{"formula": "rock-salt SiC", "sg": "#225", "xc": "rev-vdW-DF2", "remark": "doubtful: it includes the strain energy of another functional's geometry", "ΔE (vs. R3m phase) [meV atom⁻¹]": 739.3}